Task: estimate the r2SCAN with semicore states result for an O atom (bonded to 2 Ga and 1 Zn at 1.85 to 2.06 Å) in a-In–Ga–Zn–O with cation ratio In:Ga:Zn = 1:1:4 (defect-free, melt-quenched sample 2) (remark: such values missed their lab check; a learned potential made the glass).
Answer: ¹⁷O quadrupole coupling constant (C_Q) -3.64 MHz

Task: estimate the ωB97M-V without VV10//ωB97X-D3(BJ) result for gaseous MoCp2(NH2)2 (name: diamidobis(cyclopentadienyl)molybdenum).
Answer: dipole moment μ 2.63 D